| compound | system | method | remark | isotropic HFCC for lanthanum-139 [MHz] | axial component T of the ¹³⁹La A-tensor (A∥ = a_iso + 2T) [MHz] |
|---|---|---|---|---|---|
| hexagonal lanthana | point defect Zr_La, charge 0, spin 1/2, about Cs symmetry, nucleus: La with 7 O at 2.37 to 2.78 Å, 3.53 Å from the atom with the most spin, mean of 2 alike | DD-PBE0 on HSE06 geometries | hardly checked against measurements for such a metal; this charge is never the stable one; the isotropic part lacks core polarization | -10.2 | 0.99 |